Computed values

GeCSi6 (space group Pm); r2SCAN (remark: doubtful: it includes the strain energy of another functional's geometry); mixing enthalpy with respect to P2/m GeSi3 and P2/m CSi3: 12.17 meV atom⁻¹
Co2Ni2Cu (space group Immm), (001) surface, 12.4 Å film; PBEsol; surface energy γ: 2.91 J/m2